Simulation summary

Q: What does r2SCAN+rVV10 give for one Co atom on a free-standing trigonal-prismatic (1H) WSe2 monolayer missing one Se atom from its upper face (adsorption minimum, atom coming from beneath the sheet)?
A: The Bader partial charge of cobalt is 0.48 e, the Hirshfeld spin moment of Co is 1.68 Bohr magnetons, the total spin moment M_tot is 1 Bohr magnetons, the minimum Co–Se distance is 2.25 Å and the minimum Co–W distance is 2.64 Å.

Q: What does r2SCAN on r2SCAN+rVV10 geometries give for a Co atom (in C6H5CoO; bonded to 6 C, and to 2 Mo of the surface) of the adsorbed product of the step CoCp(CO)2 → Co(C5H5)(CO)* + CO* on bare Mo(110) (coverage 0.89 per nm²) (remark: the product may have lower forms)?
A: The Bader charge on Co in the ground state is 0.17 e, the final-state partial charge on Co from Bader analysis, including the charge of the core hole is 0.12 e and the adsorbate Bader electron gain in the core-hole state (overstates charge transfer) is 0.98.

Q: What does r2SCAN+rVV10 give for Co on free-standing pristine 1L h-BN under +4% biaxial strain (tensile) (where the adatom comes to rest)?
A: The Bader partial charge of cobalt is 0.14 e, the Hirshfeld spin moment of Co is 2.78 Bohr magnetons, the total spin moment M_tot is 3 Bohr magnetons, the minimum Co–B distance is 2.30 Å and the minimum Co–N distance is 2.31 Å.

Q: What does r2SCAN on r2SCAN+rVV10 geometries give for a surface Co atom (bonded to 9 Co, and to O of the adsorbate; 0.1 Å above the adsorbate-free surface's top heavy atom; one of 9 alike) beside reacted O3 (split into 3 × O (on Co)) on bare Co(0001) (coverage 1.19 per nm²) (remark: other products may be lower)?
A: The Bader charge on Co in the ground state is 0.25 e, the final-state partial charge on Co from Bader analysis, including the charge of the core hole is 0.10 e, the on-site spin magnetic moment μs of Co (ground state, no core hole) is 1.89 Bohr magnetons, the local spin moment of Co in the presence of the core hole is 0.56 Bohr magnetons and the full span of initial-state Co 2p3/2 XPS shifts within the set of like atoms (highest − lowest) is 0.15 eV.

Q: What does r2SCAN on r2SCAN+rVV10 geometries give for a Co atom (in C3CoNO4; bonded to 3 C and N) of reacted Co(CO)3(NO) (inserted into a surface Si-Si bond) on silicon (100) surface in the 2×1 reconstruction with one hydrogen atom bonded to each dimer atom (surface coverage 0.85 nm⁻²) (remark: other products may be lower; less sure, as electrons probably drifted into a level that the hole pulls down)?
A: The final-state partial charge on Co from Bader analysis, including the charge of the core hole is 0.53 e and the adsorbate Bader electron gain in the core-hole state (overstates charge transfer) is 0.44.

Task: estimate the r²SCAN result for Co on Ru's site at the intrinsic stacking fault on (111) in Ru (Fm-3m).
Answer: net atomic charge of Co from Bader analysis, site nearest the fault plane 0.19 e, nearest-neighbour distance of Co at the site closest to the fault plane 2.602 Å, Q_Bader(Co), far from the fault 0.22 e, Co nearest-neighbour distance far from the fault plane 2.664 Å and relaxation volume at a bulk-like site far from the fault plane -2.2 Å^3

Q: What does r2SCAN+rVV10 give for single Co atom on suspended single-layer 1T-HfSe2 with one V_Se in the top face (in its adsorbed configuration, reached from the upper face)?
A: The Bader partial charge of cobalt is -0.14 e, the minimum Co–Se distance is 2.54 Å and the minimum Co–Hf distance is 2.68 Å.

Task: estimate the r²SCAN result for amorphous Al2O3 with one added Co atom (q = -1, ensemble mean over amorphous models, lowest-energy site in each) (remark: a learned potential made the glass).
Answer: Bader partial charge of cobalt -0.47 e and total spin moment M_tot 2 Bohr magnetons